Computed values

## amorphous InGaZnO4 generated with a cooling rate of 3 K/ps, Ga atom (bonded to 4 O at 1.83 to 1.87 Å), defect-free, melt-quenched sample 4
r²SCAN with semicore states results
remark: such values missed their lab check; a learned potential made the glass
⁷¹Ga quadrupolar coupling constant C_Q: 8.6 MHz